Q: What does HSE06 on r2SCAN geometries give for an O atom (bonded to 2 In and 2 Ga; 2.89 Å from the defect) at interstitial H (charge +1; as a hydroxyl; nearest metals Ga at 2.4 Å, Ga at 2.5 Å, Ga at 2.9 Å, Ga at 2.9 Å and In at 3.4 Å) in amorphous multicomponent oxide with In, Ga and Zn cations in a mole ratio of 2:3:1 (remark: such values missed their lab check; a learned potential made the glass; the sign means little, as η is near 1)?
A: The NQCC C_Q for ¹⁷O is 3.12 MHz.

Task: estimate the HSE06 on r2SCAN geometries result for an O atom (bonded to 3 In and 1 Zn; 3.00 Å from the defect) at an O vacancy with one H 3.4 Å away (charge -1; as H on metal; the missing O was bonded to 3 In and 1 Zn; the metals nearest to the vacant site are Zn at 1.6 Å, In at 1.9 Å, In at 1.9 Å, In at 2.8 Å and In at 3.4 Å) in amorphous indium zinc oxide with an atomic In:Zn ratio of 1:1 (remark: such values missed their lab check; a learned potential made the glass; it may ionize in a larger cell; metals trap two of the electrons, and in HSE06 such forms are almost never as stable as charge +1).
Answer: NQCC C_Q for ¹⁷O -1.29 MHz

Task: estimate the r2SCAN with semicore states result for an O atom (bonded to 3 In at 2.04 to 2.11 Å) in amorphous multicomponent oxide with In, Ga and Zn cations in a mole ratio of 10:1:1 (melt-quench model no. 5, without defects) (remark: such values missed their lab check; a learned potential made the glass).
Answer: NQCC C_Q for ¹⁷O -3.64 MHz

Q: What does HSE06 on r2SCAN geometries give for an O atom (bonded to 1 Ga and 3 Zn; 3.25 Å from the defect) at an O vacancy (charge 0; the missing O was bonded to 2 Ga and 2 Zn; nearest metals Ga at 1.5 Å, Zn at 1.6 Å, Zn at 2.3 Å, Ga at 2.7 Å and Ga at 3.5 Å) in amorphous multicomponent oxide with In, Ga and Zn cations in a mole ratio of 1:3:6 (remark: such values missed their lab check; a learned potential made the glass)?
A: The NQCC C_Q for ¹⁷O is 4.15 MHz.

Q: What does HSE06 on r2SCAN geometries give for an O atom (bonded to 2 In and 1 Zn; to 2 In and 2 Zn without the defect; 2.60 Å from the defect) at interstitial H (charge -1; as H on metal; nearest metals Zn at 1.6 Å, In at 2.0 Å, Zn at 2.4 Å, Zn at 2.6 Å and Zn at 3.2 Å) in amorphous multicomponent oxide with In, Ga and Zn cations in a mole ratio of 5:1:6 (remark: such values missed their lab check; a learned potential made the glass; usually not the lowest form at this charge; includes a lasting rearrangement of the glass)?
A: The NQCC C_Q for ¹⁷O is 4.18 MHz.

Task: estimate the LAK on r2SCAN geometries result for an O atom (bonded to 1 In and 2 Ga; 3.41 Å from the defect) at interstitial H (charge -1; as H on metal; nearest metals Ga at 1.5 Å, Ga at 2.6 Å, Ga at 2.9 Å, In at 2.9 Å and Ga at 3.0 Å) in amorphous In-Ga oxide (In:Ga = 1:1) (remark: such values missed their lab check; a learned potential made the glass; usually not the lowest form at this charge; includes a lasting rearrangement of the glass).
Answer: NQCC C_Q for ¹⁷O 4.30 MHz

Task: estimate the LAK on r2SCAN geometries result for an O atom (bonded to 2 In and 1 Ga; 3.70 Å from the defect) at interstitial H (charge +1; as a hydroxyl; nearest metals Ga at 2.4 Å, Ga at 2.5 Å, Ga at 2.9 Å, In at 3.0 Å and Ga at 3.1 Å) in amorphous indium gallium oxide with an atomic In:Ga ratio of 1:5 (remark: such values missed their lab check; a learned potential made the glass; includes a lasting rearrangement of the glass).
Answer: NQCC C_Q for ¹⁷O 4.68 MHz

Q: What does r2SCAN give for an O atom (bonded to 3 In and 1 Ga; 2.49 Å from the defect) at an O vacancy with one H 2.9 Å away (charge -1; as H on metal; the missing O was bonded to 3 In and 1 Zn; the metals nearest to the vacant site are In at 1.9 Å, In at 2.1 Å, Zn at 2.2 Å, In at 2.2 Å and In at 3.6 Å) in amorphous multicomponent oxide with In, Ga and Zn cations in a mole ratio of 4:1:1 (remark: such values missed their lab check; a learned potential made the glass; it may ionize in a larger cell; metals trap two of the electrons, and in HSE06 such forms are almost never as stable as charge +1)?
A: The NQCC C_Q for ¹⁷O is 2.29 MHz and the η (EFG) is 0.75.

Q: What does r2SCAN give for an O atom (bonded to 2 Ga and 1 Zn; 2.89 Å from the defect) at an O vacancy (charge 0; the missing O was bonded to 2 Ga and 1 Zn; nearest metals Ga at 1.5 Å, Ga at 1.6 Å, Zn at 2.4 Å, Zn at 3.1 Å and Ga at 3.2 Å) in amorphous gallium zinc oxide with an atomic Ga:Zn ratio of 2:1 (remark: such values missed their lab check; a learned potential made the glass)?
A: The NQCC C_Q for ¹⁷O is 4.87 MHz and the η (EFG) is 0.53.

Q: What does HSE06 on r2SCAN geometries give for an O atom (bonded to 2 In, 1 Ga and 1 Zn; 2.52 Å from the defect) at interstitial H (charge -1; as H on metal; nearest metals Ga at 1.7 Å, In at 1.8 Å, Zn at 3.0 Å, In at 3.0 Å and Zn at 3.1 Å) in amorphous multicomponent oxide with In, Ga and Zn cations in a mole ratio of 2:1:2 (remark: such values missed their lab check; a learned potential made the glass; usually not the lowest form at this charge; includes a lasting rearrangement of the glass)?
A: The NQCC C_Q for ¹⁷O is 1.96 MHz.

Q: What does HSE06 on r2SCAN geometries give for an O atom (bonded to 4 Zn; 3.77 Å from the defect) at interstitial H (charge +1; as a hydroxyl; nearest metals Zn at 2.4 Å, Zn at 2.5 Å, Zn at 2.5 Å, Zn at 2.6 Å and In at 2.7 Å) in amorphous indium zinc oxide with an atomic In:Zn ratio of 1:5 (remark: such values missed their lab check; a learned potential made the glass)?
A: The NQCC C_Q for ¹⁷O is 1.25 MHz.

Q: What does LAK on r2SCAN geometries give for an O atom (bonded to 1 Ga and 2 Zn at 1.83 to 1.96 Å) (the higher in coupling of 2 such) in amorphous gallium zinc oxide with an atomic Ga:Zn ratio of 1:2 (melt-quench model no. 7, without defects) (remark: such values missed their lab check; a learned potential made the glass)?
A: The NQCC C_Q for ¹⁷O is 4.40 MHz.